[harmonic transition-state theory on optB88-vdW//rev-vdW-DF2] SiHI* dissociation to SiI* and H* on Mo/Si-terminated t-MoSi2(110) (remark: the same calculation in rev-vdW-DF2 missed its lab check on barriers; only an estimate, as no saddle converged; further bonds break past the saddle): log10 of the forward rate constant in s⁻¹ (200 °C) = 12.8, log10 of the forward rate constant in s⁻¹ (300 °C) = 12.7, log10 of the forward rate constant in s⁻¹ (400 °C) = 12.7, log10 of the backward rate constant in s⁻¹ (300 °C, per site at unit coverages) = 11.1
[harmonic transition-state theory on r2SCAN+rVV10//rev-vdW-DF2] dissociation of adsorbed CHCOH into adsorbed CCOH and H on Ir(100) (remark: the same calculation in rev-vdW-DF2 missed its lab check on barriers): log10 of the forward rate constant in s⁻¹ (200 °C) = 2.7, log10 of the forward rate constant in s⁻¹ (300 °C) = 4.6, log10 of the forward rate constant in s⁻¹ (400 °C) = 5.9, log10 of the backward rate constant in s⁻¹ (300 °C, per site at unit coverages) = 5.9, log10 of the reaction probability per collision from the gas (300 °C) = 0.0
[harmonic transition-state theory on RPBE//rev-vdW-DF2] reaction W((CH3)3CN)2(N(CH3)2)2* → W((CH3)3CN)2(N(CH3)2)* + N(CH3)2* on Si-terminated tetragonal WSi2(112) (remark: the saddle has no imaginary mode on a rigid slab; the surface itself rearranges; the barrier may be too low, as DFT didn't follow the whole path): log10 of the forward rate constant in s⁻¹ (200 °C) = 11.2, log10 of the forward rate constant in s⁻¹ (300 °C) = 11.6, log10 of the forward rate constant in s⁻¹ (400 °C) = 11.8, log10 of the backward rate constant in s⁻¹ (300 °C, per site at unit coverages) = -2.8, log10 of the reaction probability per collision from the gas (300 °C) = -12.4
[harmonic transition-state theory on r2SCAN+rVV10//rev-vdW-DF2] the reaction CoH(PF3)4* → Co(PF3)4* + H* on Co/Si-terminated CoSi(100) precovered with 6.4 Cl per nm², 1.56 nm² cell (remark: the same calculation in rev-vdW-DF2 missed its lab check on clean surfaces' barriers; the slab's lower magnetic state isn't used; may be too fast, as any rise to the separated fragments isn't counted): log10 of the forward rate constant in s⁻¹ (200 °C) = -1.1, log10 of the forward rate constant in s⁻¹ (300 °C) = 1.1, log10 of the forward rate constant in s⁻¹ (400 °C) = 2.7, log10 of the reaction probability per collision from the gas (300 °C, if the layer doesn't block it) = -11.9
[harmonic transition-state theory on rev-vdW-DF2] the reaction RuHCl3* → RuCl3* + H* on Al/Ru-terminated RuAl(110) (remark: this method missed its lab check on barriers): log10 of the forward rate constant in s⁻¹ (200 °C) = 10.0, log10 of the forward rate constant in s⁻¹ (300 °C) = 10.5, log10 of the forward rate constant in s⁻¹ (400 °C) = 10.9, log10 of the backward rate constant in s⁻¹ (300 °C, per site at unit coverages) = 11.3
[harmonic transition-state theory on r2SCAN+rVV10//rev-vdW-DF2] cyclo[C(CH3)(SiCl)CHCHCHCH]* → cyclo[C(CH3)(Si)CHCHCHCH]* + Cl* on the Si-terminated ZrSi2(021) surface (axes c < a < b) (remark: the same calculation in rev-vdW-DF2 missed its lab check on barriers): log10 of the forward rate constant in s⁻¹ (200 °C) = 9.0, log10 of the forward rate constant in s⁻¹ (300 °C) = 9.9, log10 of the forward rate constant in s⁻¹ (400 °C) = 10.5, log10 of the backward rate constant in s⁻¹ (300 °C, per site at unit coverages) = 0.4
[harmonic transition-state theory on r2SCAN+rVV10//rev-vdW-DF2] the reaction CH3OH* → CH3* + OH* on Al-terminated Ni2Al3(10-11) (remark: the same calculation in rev-vdW-DF2 missed its lab check on barriers): log10 of the forward rate constant in s⁻¹ (200 °C) = 5.2, log10 of the forward rate constant in s⁻¹ (300 °C) = 6.7, log10 of the forward rate constant in s⁻¹ (400 °C) = 7.9, log10 of the backward rate constant in s⁻¹ (300 °C, per site at unit coverages) = -15.0, log10 of the reaction probability per collision from the gas (300 °C) = -0.8
[harmonic transition-state theory on rev-vdW-DF2] scission of chemisorbed Mo(C6H6) into adsorbed Mo and adsorbed C6H6 on Si-terminated Mo5Si3(110) (remark: this method missed its lab check on barriers; only an estimate, as no saddle converged): log10 of the forward rate constant in s⁻¹ (200 °C) = -13.0, log10 of the forward rate constant in s⁻¹ (300 °C) = -8.6, log10 of the forward rate constant in s⁻¹ (400 °C) = -5.4
[harmonic transition-state theory on RPBE//rev-vdW-DF2] reaction TiCpCl3* → Ti(cyclo[CCHCHCHCH])Cl3* + H* on Si-terminated C54-TiSi2(111) precovered with 13.9 H per nm², slab cell with a surface area of 1.36 nm² (remark: the surface itself rearranges; the layer rearranges into a higher form than its reference, and a lower one may exist; may include a further rebuilding of the surface; no saddle was found on the path; may be too fast, as any rise to the separated fragments isn't counted; the reactant is unbound in this method, so this means little): log10 of the forward rate constant in s⁻¹ (200 °C) = -5.4, log10 of the forward rate constant in s⁻¹ (300 °C) = -2.2, log10 of the forward rate constant in s⁻¹ (400 °C) = 0.0
[harmonic transition-state theory on r2SCAN+rVV10//rev-vdW-DF2] MoCl4* → MoCl3* + Cl* on Mo(110) precovered with 10.7 CO/nm², slab cell with a surface area of 1.12 nm² (remark: the same calculation in rev-vdW-DF2 missed its lab check on clean surfaces' barriers; it may split as it lands; a ligand has nearly left the adsorbed molecule; the saddle has no imaginary mode on a rigid slab; may be too fast, as any rise to the separated fragments isn't counted): log10 of the forward rate constant in s⁻¹ (200 °C) = 13.0, log10 of the forward rate constant in s⁻¹ (300 °C) = 13.1, log10 of the forward rate constant in s⁻¹ (400 °C) = 13.1
[harmonic transition-state theory on RPBE//rev-vdW-DF2] conversion of adsorbed NH3 to adsorbed NH2 plus adsorbed hydrogen on Ru(0001) covered beforehand by 1.3 COD per nm², 1.59 nm² cell, cod: 1,5-cyclooctadiene: log10 of the forward rate constant in s⁻¹ (200 °C) = 1.2, log10 of the forward rate constant in s⁻¹ (300 °C) = 3.2, log10 of the forward rate constant in s⁻¹ (400 °C) = 4.7, log10 of the backward rate constant in s⁻¹ (300 °C, per site at unit coverages) = 2.2
[harmonic transition-state theory on optB88-vdW//rev-vdW-DF2] I transfer from adsorbed SiCl2I to the Ni/Si-terminated NiSi(010) surface (unit cell with b < a < c) to give SiCl2* and I* (remark: the same calculation in rev-vdW-DF2 missed its lab check on barriers): log10 of the forward rate constant in s⁻¹ (200 °C) = 11.6, log10 of the forward rate constant in s⁻¹ (300 °C) = 11.8, log10 of the forward rate constant in s⁻¹ (400 °C) = 12.0, log10 of the backward rate constant in s⁻¹ (300 °C, per site at unit coverages) = 5.5
[harmonic transition-state theory on RPBE//rev-vdW-DF2] surface reaction SiH2_ads → SiH_ads + H_ads on CoSi2(110), Co/Si termination (remark: the saddle has no imaginary mode on a rigid slab): log10 of the forward rate constant in s⁻¹ (200 °C) = 13.0, log10 of the forward rate constant in s⁻¹ (300 °C) = 13.1, log10 of the forward rate constant in s⁻¹ (400 °C) = 13.1, log10 of the backward rate constant in s⁻¹ (300 °C, per site at unit coverages) = 9.5
[harmonic transition-state theory on optB88-vdW//rev-vdW-DF2] hydrogen loss from adsorbed HCOOH (HCOOH* → HCOO* + H*) on the Rh(111) slab carrying 1.9 preadsorbed C5H4Me groups per nm², slab cell with a surface area of 1.57 nm² (remark: the same calculation in rev-vdW-DF2 missed its lab check on clean surfaces' barriers): log10 of the forward rate constant in s⁻¹ (200 °C) = 12.5, log10 of the forward rate constant in s⁻¹ (300 °C) = 12.6, log10 of the forward rate constant in s⁻¹ (400 °C) = 12.7, log10 of the backward rate constant in s⁻¹ (300 °C, per site at unit coverages) = 5.4
[harmonic transition-state theory on rev-vdW-DF2] Al(C5H5)(N(CH3)2)2* decomposition to Al(N(CH3)2)2* and C5H5* on the Al/Ir-terminated IrAl(110) slab (remark: this method missed its lab check on barriers; an adsorbate's ring lies on the surface, and has nearly left its metal; the barrier may be too low, as DFT didn't follow the whole path): log10 of the forward rate constant in s⁻¹ (200 °C) = 8.0, log10 of the forward rate constant in s⁻¹ (300 °C) = 9.0, log10 of the forward rate constant in s⁻¹ (400 °C) = 9.7
[harmonic transition-state theory on r2SCAN+rVV10//rev-vdW-DF2] reaction Al(N(CH3)2)3* → Al(N(CH3)2)2* + N(CH3)2* on Al/Ni-terminated NiAl(110) precovered with 2.4 acac per nm², 1.64 nm² cell, acac: acetylacetonate (remark: the same calculation in rev-vdW-DF2 missed its lab check on clean surfaces' barriers; may be too fast, as any rise to the separated fragments isn't counted): log10 of the forward rate constant in s⁻¹ (200 °C) = 4.2, log10 of the forward rate constant in s⁻¹ (300 °C) = 5.7, log10 of the forward rate constant in s⁻¹ (400 °C) = 6.8, log10 of the reaction probability per collision from the gas (300 °C, if the layer doesn't block it) = -7.5
[harmonic transition-state theory on optB88-vdW//rev-vdW-DF2] reaction Al(N(CH3)2)Cl* → Al(N(CH3)2)* + Cl* on Al/Cu-terminated θ-CuAl2(101) (remark: the same calculation in rev-vdW-DF2 missed its lab check on barriers): log10 of the forward rate constant in s⁻¹ (200 °C) = 4.6, log10 of the forward rate constant in s⁻¹ (300 °C) = 6.0, log10 of the forward rate constant in s⁻¹ (400 °C) = 7.0, log10 of the backward rate constant in s⁻¹ (300 °C, per site at unit coverages) = 8.7
[harmonic transition-state theory on r2SCAN+rVV10//rev-vdW-DF2] Ta(CH3)3Cl2* dissociation into Ta(CH3)3Cl* and Cl* on Al-terminated Al3Ta(110) with 17.9 preadsorbed Ta atoms per nm², slab cell with a surface area of 1.4 nm² (remark: the same calculation in rev-vdW-DF2 missed its lab check on clean surfaces' barriers; it may split as it lands; may be too fast, as any rise to the separated fragments isn't counted): log10 of the forward rate constant in s⁻¹ (200 °C) = 9.5, log10 of the forward rate constant in s⁻¹ (300 °C) = 10.0, log10 of the forward rate constant in s⁻¹ (400 °C) = 10.4
[harmonic transition-state theory on r2SCAN+rVV10//rev-vdW-DF2] reaction Co(CH3CH(CH2)NC(CH3)NCH(CH3)CH3)(iPr-amd)* → Co(iPr-amd)* + CH3CH(CH2)NC(CH3)NCH(CH3)CH3* on Co(0001), iPr-amd: N,N'-diisopropylacetamidinate (remark: the same calculation in rev-vdW-DF2 missed its lab check on barriers; its magnetic state may differ from rev-vdW-DF2's; the barrier may be far too high, as the path may not begin at the reactant's lowest pose): log10 of the forward rate constant in s⁻¹ (200 °C) = 8.7, log10 of the forward rate constant in s⁻¹ (300 °C) = 9.7, log10 of the forward rate constant in s⁻¹ (400 °C) = 10.4
[harmonic transition-state theory on rev-vdW-DF2] cleavage of CH3CHNCH3* into CH3CNCH3* and H* on Al/Cu-terminated η2-CuAl(001) (setting with b shortest and a longest) (remark: this method missed its lab check on barriers): log10 of the forward rate constant in s⁻¹ (200 °C) = 9.4, log10 of the forward rate constant in s⁻¹ (300 °C) = 10.1, log10 of the forward rate constant in s⁻¹ (400 °C) = 10.6, log10 of the backward rate constant in s⁻¹ (300 °C, per site at unit coverages) = 9.3, log10 of the reaction probability per collision from the gas (300 °C) = 0.0
[harmonic transition-state theory on rev-vdW-DF2] Hf(NH2)F2* + H* → Hf(NH2)F* + HF* on HfN(100) (Hf/N termination) (remark: this method missed its lab check on barriers; freeing the products takes more than this barrier; only an estimate, as no saddle converged; a reactant or product has no intact minimum): log10 of the forward rate constant in s⁻¹ (200 °C, per site at unit coverages) = -15.3, log10 of the forward rate constant in s⁻¹ (300 °C, per site at unit coverages) = -10.4, log10 of the forward rate constant in s⁻¹ (400 °C, per site at unit coverages) = -7.0
[harmonic transition-state theory on optB88-vdW//rev-vdW-DF2] dissociation of adsorbed HCHO into CH2* and O* on Al-terminated ZrAl3(110) (D0₂₃ structure) (remark: the same calculation in rev-vdW-DF2 missed its lab check on barriers): log10 of the forward rate constant in s⁻¹ (200 °C) = 7.0, log10 of the forward rate constant in s⁻¹ (300 °C) = 8.0, log10 of the forward rate constant in s⁻¹ (400 °C) = 8.7, log10 of the backward rate constant in s⁻¹ (300 °C, per site at unit coverages) = -10.0, log10 of the reaction probability per collision from the gas (300 °C) = 0.0
[harmonic transition-state theory on r2SCAN+rVV10//rev-vdW-DF2] CHOH* dissociation to HCO* + H* over ε-TaN(10-11) with N termination (remark: the same calculation in rev-vdW-DF2 missed its lab check on barriers): log10 of the forward rate constant in s⁻¹ (200 °C) = 9.1, log10 of the forward rate constant in s⁻¹ (300 °C) = 9.7, log10 of the forward rate constant in s⁻¹ (400 °C) = 10.2, log10 of the backward rate constant in s⁻¹ (300 °C, per site at unit coverages) = -9.4
[harmonic transition-state theory on rev-vdW-DF2] the reaction SiH2I2* → SiHI2* + H* on Si-terminated IrSi(011) (axes b < a < c) precovered with 19.1 Ir per nm², 1.57 nm² cell (remark: this method missed its lab check on clean surfaces' barriers; it may split as it lands; the saddle has no imaginary mode on a rigid slab; the surface itself rearranges): log10 of the forward rate constant in s⁻¹ (200 °C) = 10.5, log10 of the forward rate constant in s⁻¹ (300 °C) = 10.8, log10 of the forward rate constant in s⁻¹ (400 °C) = 11.1